{"compound": "Ba2 O21 Ta6 Te2(001) slab", "space_group": "C2/m", "system": "top layer a half layer of O, then Ba, from the bulk band edges", "method": "DFT-r2SCAN", "CBM depth below vacuum [eV]": 2.6}
{"compound": "Ca1 O2 V1(21-34) slab", "space_group": "R-3m", "system": "top layer Ca1 O2 V1, then Ca1 O2 V1, from the bulk band edges", "method": "r2SCAN+U", "CBM depth below vacuum [eV]": -0.1}
{"compound": "Mg3 O4 Zn1(310) slab", "space_group": "Pm-3m", "system": "top layer MgZnO2, then Mg2O2, from the bulk band edges", "method": "DFT-HSE06", "CBM depth below vacuum [eV]": 1.3}
{"compound": "dittmarite-type NH4CoPO4·H2O(100) slab", "system": "top layer O, then 2 H, from the bulk band edges", "method": "DFT-HSE06", "CBM depth below vacuum [eV]": 2.1}
{"compound": "Mg2Ta2O7", "space_group": "P-1", "system": "(001) surface, ending in O over O and Ta, from the bulk band edges", "method": "DFT-HSE06", "CBM depth below vacuum [eV]": 3.3}
{"compound": "Br1 Cd1 S2 Sb1(001) slab", "space_group": "C2/m", "system": "top layer S, then Sb, from the bulk band edges", "method": "DFT-HSE06", "CBM depth below vacuum [eV]": 3.7}
{"compound": "Bi2MgO6", "space_group": "P42/mnm", "system": "(100) surface, ending in 3 O over Bi2Mg, from the bulk band edges", "method": "DFT-HSE06", "CBM depth below vacuum [eV]": 8.0}
{"compound": "Ba3 Cr2 S6(11-20) slab", "space_group": "R-3c", "system": "top layer 2 Ba, then 2 S, from the bulk band edges", "method": "DFT-HSE06", "CBM depth below vacuum [eV]": 1.8}